Calculated properties

Within TASK, hydrogen interstitial near the heterointerface of an amorphous ZrO$_{2}$ film on amorphous SiO$_{2}$ (0.8 Å into the amorphous SiO2 from interface 1, bonded to 1 O at charge +1, bonded to 1 Zr at charge -1) (remark: one site in one model; includes a wider rearrangement of the stack; not converged with the cell's size; its depth differs with its charge; the same calculation in HSE06 missed its lab check) is found to have an ε(+1/-1) − E$_{VBM}$, a-ZrO$_{2}$ of 3.19 eV.

an O vacancy near the interface of amorphous ZrO2 on amorphous Al2O3 (0.1 Å into the amorphous Al2O3 from interface 1, at a site bonded to 1 Al + 2 Zr) was studied in HISS (remark: one site in one model; the glass itself may hold the carrier; the defect moves or rebonds away from this site; the same calculation in HSE06 missed its lab check), where its ε(+1/-1) − E$_{VBM}$, a-ZrO$_{2}$ equals 5.60 eV.